Calculated properties

Q: What does HSE06 give for the (110) surface plane of RhAuCuZn (F-43m, no. 216) (4.3-Å-thick slab) (remark: doubtful: it includes the strain energy of another functional's geometry)?
A: The surface energy γ is 1.35 J m-2.

Task: estimate the HSE06 result for Sb substituting for As in Tl2CuAsO4 (P21) (1 in 4).
Answer: theoretical largest gap near E$_{F}$ 2.967 eV and theoretical electronic gap between occupied and empty levels 2.967 eV

Task: estimate the r2SCAN result for the (010) surface plane of avogadrite (KBF$_{4}$) (8.2-Å-thick slab).
Answer: surface energy γ 0.23 J m-2

Task: estimate the PBEsol result for the (11-20) surface plane of Rh$_{2}$Co$_{5}$ (R-3m, no. 166) (5.1-Å-thick slab).
Answer: electron work function 4.57 eV

Task: estimate the r2SCAN+SOC result for Ge$_{\mathrm{C}}$ in LaCo$_{3}$CuC (P6/mmm, no. 191) (site fraction 1/6).
Answer: energy of substitution 1.76 eV

Q: What does optB88-vdW give for Nb$_{2}$BAs (P6$_{3}$/mmc, no. 194)?
A: The N(E) within ~0.4 eV of E$_{F}$ is 0.310 states/eV per atom.

Q: What does TM give for Ir$_{\mathrm{Rh}}$ in Sr$_{3}$Au$_{2}$Rh$_{2}$Ge$_{4}$ (C2/m, no. 12) (site fraction 1/6) (remark: doubtful: it includes the strain energy of another functional's geometry)?
A: The energy of substitution is 0.30 eV.

Q: What does PBEsol give for Al$_{\mathrm{Cu}}$ in cubic perovskite KCuF$_{3}$ (site fraction 1/7)?
A: The energy of substitution is -7.33 eV.

Q: What does HSE06 give for neutral V$_{\mathrm{N}}$ (site 2 of 6) in Sc$_{4}$InAlN$_{6}$ (Pmm2, no. 25) (48-atom supercell, referenced to the pure elements) (remark: doubtful: it includes the strain energy of another functional's geometry)?
A: The formation energy is 4.17 eV.

Task: estimate the PBEsol result for Cs$_{\mathrm{Ba}}$ in BaMgLaRuO$_{6}$ (I-4, no. 82) (site fraction 1/4) (remark: not the ground state).
Answer: total spin moment m$_{s}$ of the cell 11 μ_B and maximum site-projected spin moment 1.434 μ_B

Task: estimate the TASK result for the (100) surface of BaRuIrGe2 (I-4m2) (12.8 Å film).
Answer: electron work function 3.33 eV

Q: What does r2SCAN+D3(BJ)-ATM give for the (11-20) surface of SrBeSbH (P3m1) (16.8 Å film)?
A: The theoretical minimum direct band gap is 1.836 eV.